Simulation summary

Formula  Space group  experiment  Functional  Cohesive energy [eV per atom]
ε-Cu₃Sn  Cmcm  -  r²SCAN  3.71
rock-salt TiC  -  cohesive energy 328 kcal/mol  r²SCAN  7.13
B20 ReSi  -  -  r²SCAN  6.31
tetragonal MgH₂  -  cohesive energy 658.3 kJ/mol (enthalpy of atomisation at 298 K)  r²SCAN  2.39
NbBr₅  P-1  -  r2SCAN+rVV10  3.37
NaSi₃BO₈  P-1  -  r2SCAN+rVV10  6.34
full-Heusler Rh₂MnGe  -  -  r²SCAN  5.08
rock-salt TaC  Fm-3m  cohesive energy 8.46 eV per atom (NaCl type)  r²SCAN  8.47
PdIn  Pm-3m  -  r2SCAN+rVV10  4.13
CuFeSe₂  P-42m  -  r²SCAN  3.80
InBr  Cmcm  -  r2SCAN+rVV10  2.81
URu2Si2  I4/mmm  -  r2SCAN+rVV10  6.61